{"formula": "Ca2 Cu1 O3", "sg": "Immm, orthorhombic", "case": "+1% axial strain in the [001] direction", "xc": "DFT-HSE06", "lowest zone-center optical phonon frequency (negative if imaginary) [cm-1]": 160.3}
{"formula": "CuAu-ordered GaAlN2", "xc": "DFT-r2SCAN", "lowest zone-center optical phonon frequency (negative if imaginary) [cm-1]": 258.7, "phonon thermal conductivity perpendicular to the c-axis at room temperature [W/(m K)]": 161.6, "isotropic average of the lattice thermal conductivity tensor at room temperature in the absence of isotopic disorder [W/(m K)]": 157.6}
{"formula": "Al1 Ge2 La1 Pt1", "sg": "I4mm, tetragonal", "xc": "DFT-r2SCAN", "lowest zone-center optical phonon frequency (negative if imaginary) [cm-1]": 77.28}
{"formula": "Nb2 O12 Sc5", "sg": "C2/m, monoclinic", "xc": "PET-MAD-S 1.6 (machine-learned potential)", "lowest zone-center optical phonon frequency (negative if imaginary) [cm-1]": 107.8}
{"formula": "Cd5 S1 Se2 Te2", "sg": "R3m, rhombohedral", "xc": "PET-OMat-S (machine-learned potential)", "lowest zone-center optical phonon frequency (negative if imaginary) [cm-1]": -41.29}
{"formula": "Co4 Mo1 Ti5", "sg": "P4/mmm, tetragonal", "case": "biaxially strained by -0.75% in the (110) plane", "xc": "DFT-PBEsol", "lowest zone-center optical phonon frequency (negative if imaginary) [cm-1]": 58.86}
{"formula": "Al1 Ca1 Rh2 Si1", "sg": "I4mm, tetragonal", "case": "pressurized to 5 GPa", "xc": "DFT-PBEsol", "lowest zone-center optical phonon frequency (negative if imaginary) [cm-1]": 170.9}
{"formula": "coloradoite (HgTe)", "case": "+2% axial strain in the [111] direction", "xc": "DFT-r2SCAN", "lowest zone-center optical phonon frequency (negative if imaginary) [cm-1]": 96.71}
{"formula": "Ag1 In1 Sn2", "sg": "P4/mmm, tetragonal", "case": "[100], [001] shear strain component = +6.75%", "xc": "DFT-HSE06", "lowest zone-center optical phonon frequency (negative if imaginary) [cm-1]": 24.55}
{"formula": "dehydroxylated pyrophyllite (Al2Si4O11)", "sg": "P-1", "xc": "SevenNet-0+D3(BJ) (machine-learned potential)", "lowest zone-center optical phonon frequency (negative if imaginary) [cm-1]": 64.17}
{"formula": "MoMn2Al", "sg": "Fm-3m", "xc": "MACE-MPA-0 (machine-learned potential)", "lowest zone-center optical phonon frequency (negative if imaginary) [cm-1]": 197.4}
{"formula": "phi-AgIn2", "sg": "I4/mcm, tetragonal", "case": "biaxially strained by -1.5% in the (110) plane", "xc": "DFT-PBEsol", "lowest zone-center optical phonon frequency (negative if imaginary) [cm-1]": 51.66}
{"formula": "BaN6", "sg": "Fddd", "xc": "DFT-r2SCAN", "lowest zone-center optical phonon frequency (negative if imaginary) [cm-1]": 48.94, "mean electronic dielectric constant ε∞": 2.855, "static refractive index n(0) averaged over directions": 1.690}
{"formula": "La1 S4 Sc3", "sg": "Pm-3m, cubic", "case": "biaxially strained by +1.5% in the (001) plane", "xc": "DFT-HSE06", "lowest zone-center optical phonon frequency (negative if imaginary) [cm-1]": 88.97}
{"formula": "InAl3P3Sb", "sg": "Pmm2", "case": "-1.5% biaxial strain in the (001) plane", "xc": "DFT-r2SCAN", "lowest zone-center optical phonon frequency (negative if imaginary) [cm-1]": 65.75}
{"formula": "gamma-TiCu", "case": "biaxially strained by +2.4% in the (100) plane", "xc": "GAM", "lowest zone-center optical phonon frequency (negative if imaginary) [cm-1]": 181.7}
{"formula": "Ga1 Nb1 O4", "sg": "I-4m2, tetragonal", "xc": "DFT-r2SCAN", "lowest zone-center optical phonon frequency (negative if imaginary) [cm-1]": 124.9, "average lattice thermal conductivity at room temperature [W/(m K)]": 7.671, "phonon thermal conductivity perpendicular to the c-axis at room temperature [W/(m K)]": 9.867, "lattice contribution to the c-axis thermal conductivity at room temperature [W/(m K)]": 3.279, "isotropic average of the lattice thermal conductivity tensor at room temperature in the absence of isotopic disorder [W/(m K)]": 7.682}
{"formula": "Al2 Ga1 N3", "sg": "I-4m2, tetragonal", "case": "+2.4% axial strain in the [100] direction", "xc": "DFT-r2SCAN", "lowest zone-center optical phonon frequency (negative if imaginary) [cm-1]": 223.0, "average lattice thermal conductivity at room temperature [W/(m K)]": 118.8, "phonon thermal conductivity perpendicular to the c-axis at room temperature [W/(m K)]": 138.8, "isotropic average of the lattice thermal conductivity tensor at room temperature in the absence of isotopic disorder [W/(m K)]": 124.1}
{"formula": "Ga1 Mg1 O4 Sc1", "sg": "Imma, orthorhombic", "xc": "DFT-r2SCAN", "lowest zone-center optical phonon frequency (negative if imaginary) [cm-1]": 151.6, "average lattice thermal conductivity at room temperature [W/(m K)]": 28.96, "isotropic average of the lattice thermal conductivity tensor at room temperature in the absence of isotopic disorder [W/(m K)]": 29.26}
{"formula": "3R-TaS2", "sg": "R3m", "case": "+2% biaxial strain in the (0001) plane, other dimensions held", "xc": "r2SCAN+D3(BJ)", "lowest zone-center optical phonon frequency (negative if imaginary) [cm-1]": 221.2}
{"formula": "Ag1 Al1 Sc1 Sn1", "sg": "Pmmm, orthorhombic", "xc": "DFT-PBEsol", "lowest zone-center optical phonon frequency (negative if imaginary) [cm-1]": 71.00, "electron-phonon coupling constant λ": 0.260, "electron mean free path at room temperature [nm]": 13.65}
{"formula": "In2BN2As", "sg": "P3m1", "xc": "PET-OMat-S (machine-learned potential)", "lowest zone-center optical phonon frequency (negative if imaginary) [cm-1]": -258.2}
{"formula": "SC16 GaAs", "sg": "Pa-3, cubic", "case": "biaxially strained by +1.5% in the (111) plane", "xc": "GFN1-xTB (tight binding)", "lowest zone-center optical phonon frequency (negative if imaginary) [cm-1]": 51.63}
{"formula": "Hg1 Se2 Te2 Zn3", "sg": "Cm, monoclinic", "xc": "DFT-r2SCAN", "lowest zone-center optical phonon frequency (negative if imaginary) [cm-1]": 25.19}